Simulation summary

Compound; Symmetry; Method; Result; lab value
vacancy-ordered double perovskite Cs2TeCl6; Fm-3m; r2SCAN+rVV10; "calculated density 3.60 g cm⁻³; decomposition energy (negative if stable) -107 meV/atom; E_coh per atom 2.94 eV atom⁻¹"; density 3.49 g/cm³ (K2PtCl6 type, 298 K, pycnometry in toluene)
CuGeMg; P4/nmm, No. 129; r2SCAN; "calculated density 5.45 g cm⁻³; decomposition energy (negative if stable) 4 meV/atom; E_coh per atom 3.36 eV atom⁻¹; DOS(EF) 0.28 per eV per atom"; -
Bi₂Br₃Cl₃; P3̄, No. 147; r2SCAN+rVV10; "calculated density 5.37 g cm⁻³; decomposition energy (negative if stable) 24 meV/atom; E_coh per atom 2.68 eV atom⁻¹"; -
BeLi₂P₂Rh; P4̄m2, No. 115; r2SCAN; "calculated density 3.84 g cm⁻³; decomposition energy (negative if stable) 163 meV/atom; E_coh per atom 3.81 eV atom⁻¹; DOS(EF) 0.43 per eV per atom"; -
AcBe₂Si₂; I4/mmm, No. 139; r2SCAN; "calculated density 5.81 g cm⁻³; E_coh per atom 4.36 eV atom⁻¹; DOS(EF) 0.414 per eV per atom"; -
CdUO4; Cmmm; r2SCAN; "calculated density 8.05 g cm⁻³; decomposition energy (negative if stable) -56 meV/atom; E_coh per atom 5.64 eV atom⁻¹"; -
AsCaCu; P6₃/mmc, No. 194; r2SCAN; "calculated density 4.99 g cm⁻³; decomposition energy (negative if stable) -87 meV/atom; E_coh per atom 3.90 eV atom⁻¹"; -
CdSiY; P6̄m2, No. 187; r2SCAN; "calculated density 5.71 g cm⁻³; decomposition energy (negative if stable) 162 meV/atom; E_coh per atom 3.74 eV atom⁻¹; DOS(EF) 0.40 per eV per atom"; -
GeI₄Sn; Pmm2, No. 25; rev-vdW-DF2; "calculated density 4.97 g cm⁻³; decomposition energy (negative if stable) 47 meV/atom"; -
PtCuBe3Zn; R3m; r2SCAN; "calculated density 9.31 g cm⁻³; decomposition energy (negative if stable) 66 meV/atom; E_coh per atom 4.09 eV atom⁻¹; DOS(EF) 0.29 per eV per atom"; -
Se₅Y₆; C2/m, No. 12; PBEsol; "calculated density 5.75 g cm⁻³; DOS(EF) 0.48 per eV per atom"; -
H₂Na₇O₁₂P₃; Pmn2₁, No. 31; PBEsol; calculated density 2.35 g cm⁻³; -